* reaction HfOCl(g) + e⁻ → HfO⁻(g) + Cl(g): CCSD(T)//ωB97X-D3(BJ) (remark: not checked against measurements) thermochemical threshold energy at 0 K 3.54 eV
* 4H-SiC, Ti_Si-V_C, 4H polytype, charge -1, spin 1/2, on the hexagonal site of C and the quasi-cubic site of Si, about Cs symmetry, nucleus: Si with 4 C at 1.88 to 1.89 Å, 5.18 Å from the atom with the most spin, mean of 2 alike: r2SCAN on HSE06 geometries net spin on the atom (in its Voronoi cell) 0.020 electrons
* low-density amorphous structure of InGaZnO4 at 5.24 grams per cubic centimetre, In atom (neighbours O at 2.02, 2.16, 2.20 and 2.38 Å; nearest metal In at 3.11 Å; 2.03 Å from the defect) with the most spin in its sphere at an O vacancy (charge +1; the missing O was bonded to 3 In and 1 Zn; nearest metals In at 1.6 Å, In at 2.0 Å, In at 2.8 Å, Zn at 2.8 Å and Zn at 3.3 Å): LAK on r2SCAN geometries (remark: not checked against measurements; a learned potential made the glass; the isotropic part lacks core polarization; this form is never the stable one in HSE06) isotropic ¹¹⁵In hyperfine coupling 1770 MHz, principal ¹¹⁵In hyperfine value (smallest in size) 1698 MHz, principal ¹¹⁵In hyperfine value (middle in size) 1702 MHz, principal ¹¹⁵In hyperfine value (largest in size) 1908 MHz
* bare W(110), reaction Ta(NtBu)(NMe2)3 → Ta(NtBu)(NMe2)2* + NMe2* (Ta(NtBu)(NMe2)3 = (tert-butylimido)tris(dimethylamido)tantalum) at a full inhibitor layer of butanethiol (bound by BuSH → C4H9* + S* + ½ H2; 2.7 per nm²), 1.48 nm² cell: optB88-vdW//r2SCAN+rVV10 (remark: not checked against measurements; the inhibitors move aside, over an unknown barrier) transition-state energy (relative to the separated reactants) -0.12 eV, activation barrier (from the adsorbed state) 1.04 eV, shift of the transition-state energy by the inhibitor (inhibited less uninhibited surface, each at its best site) 3.59 eV, reaction energy (from the separated reactants to the adsorbed products) -0.90 eV
* monoclinic HfO2 (P21/c), Os_Hf, spin-polarized, total moment 2 μB at charge state +2 and 3 μB at charge state +1: DD-r2SCAN (remark: a lower electronic state was found; the carrier changes its orbital on the way; the host also self-traps holes; from an extrapolated curve; such barriers missed their lab check, and real ones can be far lower) classical capture barrier from the configuration-coordinate curves (hole capture at charge +1) 0.00 eV
* a free-standing (100) film of 6 cation layers cut from monoclinic (P21/c) ZrO2, with 2 HCl taken up on each face per 28 Å² cell: HSE06 on r2SCAN+rVV10 geometries (remark: not checked against measurements) surface energy (mean of both faces, relative to the crystal and free HCl at 0 K) -0.11 J/m2, energy relative to the bulk monoclinic (P21/c) phase and free HCl at 0 K -31.4 meV per cation, energy change from the bare film (per HCl taken up, negative if favorable) -1.498 eV
* Ga2O3 in the amorphous phase, Ga atom (bonded to 4 O; 3.66 Å from the defect) at an O vacancy holding two H (charge 0; as two H on metals; the missing O was bonded to 3 Ga; nearest metals Ga at 1.7 Å, Ga at 1.9 Å, Ga at 2.1 Å, Ga at 2.9 Å and Ga at 3.2 Å): LAK on r2SCAN geometries (remark: such values missed their lab check; a learned potential made the glass) quadrupole coupling C_Q of ⁷¹Ga 2.4 MHz
* F⁻ + AsH⁺ ion-pair channel of gas-phase AsHF under electron impact: CCSD(T)//ωB97X-D3(BJ) (remark: not checked against measurements) thermochemical threshold energy at 0 K 10.38 eV